Computed values

r2SCAN+rVV10 run on perovskite SrTiO₃ supercell of 8 formula units with 1 Sr replaced by Ti and another 1 Sr removed, lowest-energy configuration found, zero stress (remark: not checked against measurements) finished: energy relative to 0.75 perovskite SrTiO3 + 0.375 rutile TiO2 = 335.6 meV per formula unit